Calculated properties

ordered BaAgAs0.5Sb0.5 in P-6m2, hexagonal, neutral Ba vacancy (V_Ba), 24-atom cell, from the pure elements by r2SCAN meta-GGA (remark: doubtful) => formation energy 4.21 eV
Ti2Al2BaO8 in P-3, trigonal, neutral O vacancy (V_O) (3-fold site), 26-atom cell, from the pure elements by MACE-MPA-0 (machine-learned potential) => formation energy 6.28 eV
La3GaO in P4/mmm, neutral Ga vacancy, 25-atom cell, from the pure elements by r2SCAN+SOC (remark: doubtful: it includes the strain energy of another functional's geometry) => formation energy 1.19 eV
Ga2AgPt2 in P4/mbm, tetragonal, neutral Pt vacancy (V_Pt), 30-atom cell, from the pure elements by HSE06 hybrid DFT (remark: doubtful: it includes the strain energy of another functional's geometry) => formation energy 1.89 eV
Cu5Si in Cm, neutral Cu vacancy (site 1 of 5), 36-atom cell, Cu-rich by DFT (PBEsol) => formation energy 0.80 eV
VMoSe4 in Pmma, orthorhombic, neutral Se vacancy (Vac_Se) (next to 1 Mo and 2 V), 24-atom cell, from the pure elements by PET-OMat-S (machine-learned potential) (remark: doubtful: it includes the strain energy of another functional's geometry) => formation energy 2.43 eV
LiZnCl3, neutral Cl vacancy (2-fold site) in a sheet, 40-atom cell, from the pure elements by SCAN+rVV10 (remark: doubtful: it includes the strain energy of another functional's geometry) => formation energy 4.00 eV
Zn2Sc2O5 in P-3m1, trigonal, neutral Zn vacancy (V_Zn), 36-atom cell, from the pure elements by DFT (PBEsol) => formation energy 4.78 eV
NbAg2LiSe4 in P-42m, tetragonal, neutral Nb vacancy (V_Nb), 32-atom cell, from the pure elements by r2SCAN meta-GGA => formation energy 5.79 eV
Li3CuCl4 in R3m, neutral Li vacancy (site 3 of 3), 32-atom cell, from the pure elements by WC (remark: doubtful: it includes the strain energy of another functional's geometry) => formation energy 3.34 eV
Pd3IrNb4Si4 in Pm, monoclinic, neutral C interstitial defect (C_i), 24-atom cell, from the pure elements by r2SCAN meta-GGA => formation energy 2.01 eV
AlNb3C2N2 in P3m1, trigonal, neutral N vacancy (V_N) (next to 3 Al and 1 Nb), 32-atom cell, from the pure elements by vdW-DF-cx (remark: doubtful: it includes the strain energy of another functional's geometry) => formation energy 4.30 eV
Ba7Sb4O in C2/m, neutral Sb vacancy (7-fold site), 36-atom cell, from the pure elements by DFT (PBEsol) (remark: doubtful) => formation energy 3.03 eV
ZrSSe in P3m1, trigonal, neutral S vacancy (V_S) (site 4 of 4), 36-atom cell, from the pure elements by PET-OMat-S+D3(BJ) (machine-learned potential) => formation energy 3.30 eV
CdLiPSe4 in I-4, tetragonal, neutral Cd on the Li site (Cd_Li), 35-atom cell, from the pure elements by HSE06 hybrid DFT (remark: doubtful: it includes the strain energy of another functional's geometry) => formation energy 2.69 eV
ordered Mg0.8Zn0.2Cu in P4/mmm, tetragonal, neutral Mg vacancy (V_Mg) (8-fold site), 40-atom cell, from the pure elements by r2SCAN meta-GGA => formation energy 1.67 eV
Cu2Zr2P3 in P-1, triclinic, neutral P self-interstitial (P_i), 28-atom cell, from the pure elements by MS-PBEl (remark: doubtful: it includes the strain energy of another functional's geometry) => formation energy 2.58 eV
InY2P in R-3m, rhombohedral, neutral P vacancy (V_P), 28-atom cell, from the pure elements by PET-OMat-S (machine-learned potential) => formation energy 3.81 eV
In2Al4N3P3 in P3m1, neutral N vacancy (site 2 of 3), 48-atom cell, from the pure elements by r2SCAN meta-GGA => formation energy 2.57 eV
Zn4Ag8Sc in C2/m, monoclinic, neutral Ag vacancy (V_Ag) (12-fold site), 26-atom cell, from the pure elements by DFT (PBEsol) => formation energy 0.90 eV
ZnSn2O3 in Pmmn, orthorhombic, neutral O vacancy (V_O) (next to 2 Sn and 2 Zn), 24-atom cell, from the pure elements by MACE-MPA-0 (machine-learned potential) (remark: doubtful: it includes the strain energy of another functional's geometry) => formation energy 3.18 eV
Ca5Au2Sn in Fmmm, neutral Sn-on-Ca antisite (site 1 of 3), 32-atom cell, from the pure elements by AM05 (remark: doubtful: it includes the strain energy of another functional's geometry) => formation energy -0.09 eV
WMoGeSi3 in P4/mmm, neutral Si vacancy (next to 1 Mo, 5 Si and 4 W), 48-atom cell, from the pure elements by DFT (PBEsol) => formation energy 2.93 eV
RbGeO6I in P312, neutral O vacancy, 27-atom cell, from the pure elements by HSE06 hybrid DFT (remark: doubtful: it includes the strain energy of another functional's geometry) => formation energy 1.45 eV
Al7CuNiPt3 in Amm2, orthorhombic, neutral Al vacancy (V_Al) (site 4 of 5), 24-atom cell, from the pure elements by DFT (PBEsol) => formation energy 2.59 eV
Y3Pt2Zn9 in C2/m, neutral Y vacancy (next to 2 Pt and 14 Zn), 28-atom cell, from the pure elements by PET-OMat-S (machine-learned potential) => formation energy 2.99 eV
Pd3WTi2Ge3 in Amm2, orthorhombic, neutral Pd vacancy (V_Pd) (site 1 of 2), 36-atom cell, from the pure elements by PET-MAD-S 1.6 (machine-learned potential) => formation energy 1.31 eV
GaAl2As2Sb in P1, neutral Al vacancy (site 3 of 4), 48-atom cell, from the pure elements by DFT (PBEsol) (remark: doubtful) => formation energy 2.76 eV
ordered Sc0.875Al0.125N in P2/m, monoclinic, neutral Sc vacancy (V_Sc) (site 1 of 5), 32-atom cell, from the pure elements by SevenNet-0 (machine-learned potential) => formation energy 7.58 eV
Ir3HfB4 in P63/m, hexagonal, neutral Hf on the Ir site (Hf_Ir), 32-atom cell, from the pure elements by r2SCAN meta-GGA => formation energy 0.39 eV
Zr5Si4 in P63/mcm, hexagonal, neutral Si vacancy (V_Si) (8-fold site), 36-atom cell, Si-rich by r2SCAN meta-GGA => formation energy 0.99 eV
Sn3TiS7Se in R3m, rhombohedral, neutral S vacancy (V_S) (site 3 of 3), 24-atom cell, from the pure elements by DFT (PBEsol) => formation energy 1.14 eV